## HfIrMgRu [F-43m]
r²SCAN results
lightness (L*): 74
CIELAB a*: 8
color parameter b*: 12
chroma (C*ab): 15

## Rh4Ir2Pd [R-3m]
r²SCAN results
Rh 4d orbital occupancy per atom: 8.1
occupied Rh 4d band centre relative to EF: -3.09 eV
Ir 5d orbital occupancy per atom: 7.8
occupied Ir 5d band centre relative to EF: -3.92 eV
Pd 4d orbital occupancy per atom: 9.2
occupied Pd 4d band centre relative to EF: -3.06 eV

## Ba2IrPd3Sb4 [P-4m2]
r²SCAN results
Sb 5s orbital occupancy per atom: 1.7
occupied Sb 5s band centre relative to EF: -9.70 eV
Sb 5p orbital occupancy per atom: 3.7
occupied Sb 5p band centre relative to EF: -3.37 eV

## CoSn2F6·6H2O [P-1], 119Sn Mössbauer spectrum
r²SCAN+rVV10 results
isomeric shift of Sn referred to CaSnO3 or SnO2: 3.32 mm/s
quadrupole splitting ΔEQ of Sn: 2.17 mm/s
Sn-site Vzz: -26.2 ×10²¹ V/m²
EFG asymmetry parameter η at the Sn site: 0.11